Simulation summary

crystal & space group & case & functional & remark & result \\
\hline
MoNb2NiTi2 & P4mm, No. 99 & under biaxial strain of -1.5% in the (110) plane & SevenNet-l3i5 (machine-learned potential) & - & cell volume per atom 16 Å3/atom \\
BaSSe2V & Amm2, No. 38 & treated as non-magnetic & r2SCAN meta-GGA & - & cell volume per atom 24 Å3/atom \\
Co4Ni4Pt & I4/mmm, No. 139 & - & DFT (PBEsol) & - & DOS within ~0.2 eV of EF 0.959 states/eV per atom; spin polarization ratio near the Fermi energy -62.01 %; highest spin moment of any atom 1.679 Bohr magnetons \\
Al2AsIn6P2Sb5 & Cm, No. 8 & - & M06-SX & - & calculated Eg (direct) 0.711 eV \\
Co3Nb2Pt & R-3m, No. 166 & - & r2SCAN meta-GGA & - & cell volume per atom 13 Å3/atom \\
Au2Cs3I & P4/mmm, No. 123 & - & r2SCAN meta-GGA & - & K0 13 GPa \\
Rh2CoAgAl4 & R-3m & - & r2SCAN meta-GGA & - & DOS within ~0.2 eV of EF 0.500 states/eV per atom \\
I2OS & P21/m, No. 11 & cell parameters taken from SOBr2 & r²SCAN+D4 & doubtful & hole effective mass (harmonic mean over directions) 0.424 m_0 \\
Al6C3N2 & R-3m, No. 166 & ε_[1-100] = +1%, uniaxial & MACE-MPA-0 (machine-learned potential) & - & strain energy Es 0.944 meV per atom; longitudinal stress in uniaxial tension (+) or compression (−) 2.614 GPa \\
Co2Ge2U & I4/mmm, No. 139 & - & r2SCAN meta-GGA & doubtful & ΔEf -0.3 eV atom⁻¹ \\
O4SiSn & Cmmm, No. 65 & - & WC & - & hole effective mass (harmonic mean over directions) 1.349 m_0 \\
Au2HfSSe2 & C2/m, No. 12 & - & r2SCAN meta-GGA & - & median of the optical transition energies 3.799 eV \\
Bi2Hf6Zn & P-62m, No. 189 & - & r2SCAN meta-GGA & - & mass density 13.19 g/cc; average nearest-neighbor distance 2.841 Å; a-axis length 7.653 Å; c lattice constant 3.858 Å; first-shell ⟨d⟩ at the Hf site 3.151 Å \\
SrPtGa2Si & I4mm & at 5 GPa & HLE17 & - & DOS within ~0.2 eV of EF 0.362 states/eV per atom \\
Li4O5U & I4/m, No. 87 & (001) in-plane biaxial strain of +2.25%, no out-of-plane cell relaxation & r2SCAN meta-GGA & - & strain energy Es 5.306 meV per atom; avg. in-plane stress (+ = tension) 3.482 GPa \\
Au8Ni3 & C2/m, No. 12 & - & r2SCAN meta-GGA & - & mass density 16.88 g/cc; average nearest-neighbor distance 2.756 Å; a-axis length 8.968 Å; b-axis lattice constant 3.879 Å; c lattice constant 10.31 Å; β (conventional cell) 106.0 degrees \\
Al4Co2IrPt & R-3m, No. 166 & - & HISS & - & calculated electronic band gap 0.0 eV \\
CdCs4Ge2Zn & C2/m, No. 12 & under biaxial strain of -1.5% in the (001) plane & DFT (PBEsol) & - & hole effective mass (harmonic mean over directions) 0.389 m_0; strain energy Es 1.482 meV per atom; avg. in-plane stress (+ = tension) -0.401 GPa \\
CdCoCsH6 & P312, No. 149 & under 12 GPa & HSE06 hybrid DFT & - & dilatation ΔV/V -20.83 % \\
Cl2NbP2Tl3 & Fmm2, No. 42 & - & rev-vdW-DF2 & - & ΔEf -0.4 eV atom⁻¹ \\
Al2PtTi & P4/mmm, No. 123 & - & mBEEF & - & cell volume per atom 15 Å3/atom \\
CdO4Sn2Zn & Imm2, No. 44 & cell parameters taken from MgSn2ZnO4 & GW (G0W0 from HSE06) & - & calculated electronic band gap 2.0 eV \\
C5MoSi3Ta & R3m, No. 160 & - & HSE06 hybrid DFT & - & DOS within ~0.2 eV of EF 0.239 states/eV per atom \\
GeS4SeSn4 & R3m, No. 160 & - & N12 & - & cell volume per atom 24 Å3/atom \\
MoP2V & P63/mmc, No. 194 & cell parameters taken from MnMoP2 & AM05+SOC & - & DOS within ~0.2 eV of EF 0.598 states/eV per atom \\
FH7Lu8O8 & R3m, No. 160 & - & HSE06 hybrid DFT & - & a-axis length 7.384 Å; c lattice constant 18.20 Å; mass density 9.009 g/cc; average nearest-neighbor distance 2.210 Å; shortest H nearest-neighbour distance 2.245 Å; longest H–neighbour distance in the first coordination sphere 2.643 Å \\
PtRhScSn & I-4m2, No. 119 & under biaxial strain of +4.5% in the (110) plane & r2SCAN meta-GGA & - & DOS within ~0.2 eV of EF 0.473 states/eV per atom; average vF 2.790 10⁵ m/s; strain energy Es 67.05 meV per atom; avg. in-plane stress (+ = tension) 13.14 GPa \\
RuTi3 & Fm-3m, No. 225 & - & PET-OMat-S (machine-learned potential) & - & lowest q = 0 optical phonon frequency ν_opt (minus sign if imaginary) 152.9 cm⁻¹ \\
O2Sr & C2/c, No. 15 & sheared by +0.75% between the [010] and [001] axes & HSE06 hybrid DFT & - & calculated electronic band gap 5.1 eV \\
S2Sc2Se & R-3m, No. 166 & - & rMS-RPBEl & - & hole effective mass (harmonic mean over directions) 0.959 m_0 \\
Cd5OTe4 & I-4m2, No. 119 & under 0.5 GPa & r2SCAN meta-GGA & - & a-axis length 4.478 Å; c lattice constant 29.78 Å; mass density 6.055 g/cc; average nearest-neighbor distance 2.663 Å; shortest Te nearest-neighbour distance 2.807 Å; longest Te–neighbour distance in the first coordination sphere 2.831 Å \\
Au4CaIn2 & I4/mmm, No. 139 & (100) in-plane biaxial strain of -3%, no out-of-plane cell relaxation & DFT (PBEsol) & - & calculated electronic band gap 0.0 eV \\